* 4H-silicon carbide, Cl_C–C_Si center, 4H polytype, charge 0, spin 1/2, on the hexagonal site of C and the quasi-cubic site of Si, about Cs symmetry, nucleus: Cl with 3 Si at 2.18 to 2.51 Å, part of the defect, 2.51 Å from the atom with the most spin: DD-PBE0 on HSE06 geometries (remark: the isotropic part lacks core polarization) isotropic part of the ³⁵Cl hyperfine interaction 33.7 MHz, ³⁵Cl dipolar hyperfine constant T (A∥ = a_iso + 2T) 2.65 MHz